{"compound": "Mn3AuN", "space_group": "P-4m2, No. 115", "system": "(110) plane strained biaxially by +3%", "method": "SCAN", "magnetic moment [μB/atom]": 0.00}
{"compound": "21H-SiC", "space_group": "P3m1, No. 156", "system": "(0001) plane strained biaxially by +2%", "expt.": "unstrained SiC (phase not stated): electron mass = 0.6 m_e (mean value)", "method": "r2SCAN", "electron effective mass [m_e]": 0.45}
{"compound": "HfRhIn5", "space_group": "P4/mmm", "method": "r²SCAN-L", "reflectance at 589 nm [%]": 55.22, "refractive index at 589 nm": 3.261, "extinction coefficient at 589 nm": 3.313, "refractive index at 193 nm": 0.740, "extinction coefficient at 193 nm": 2.314}
{"compound": "Pb3TaTi2O9", "space_group": "P-3m1", "method": "r2SCAN", "volume [Å³/atom]": 12.7}